- O at a subsurface interstitial site of the Si/Ti-terminated Ti<sub>5</sub>Si<sub>3</sub>(0001) surface, O areal density 2.1 nm⁻², energetically preferred site in the top 2.15 Å of the solid: r2SCAN+rVV10 on rescaled rev-vdW-DF2 geometries (remark: the same calculation in rev-vdW-DF2 missed its lab check on pure metals; the slab may have a lower magnetic state) O absorption energy relative to H<sub>2</sub>O(g) − H<sub>2</sub>(g) (negative if exothermic) -3.61 eV, relative energy vs. surface O -0.33 eV
- B occupying an interstitial site under the Ni-terminated (100) surface of delta-Ni<sub>2</sub>Si, b<a<c axes, B at 1.9 atoms per nm², lowest-energy site in the 0–2.15 Å depth range: rev-vdW-DF2 (remark: this method missed its lab check on pure metals; the clean slab may be magnetic) boron absorption energy (gas reference: BH<sub>3</sub> minus 3/2 H<sub>2</sub>, negative for exothermic uptake) -1.07 eV